Simulation summary

With hybrid DFT (HSE06), we obtain for an O vacancy holding one H (charge 0; as H on metal; the missing O was bonded to 2 In, 1 Ga and 1 Zn; nearest metals Zn at 2.0 Å, Ga at 2.2 Å, In at 2.6 Å, In at 2.9 Å and Ga at 3.2 Å) in low-density a-InGaZnO4 model with ρ = 4.75 g·cm⁻³ (remark: not checked against measurements; a learned potential made the glass) an E(q) − [E(q+1) + E(q−1)]/2 (positive means charge state q is never stable) of 0.40 eV.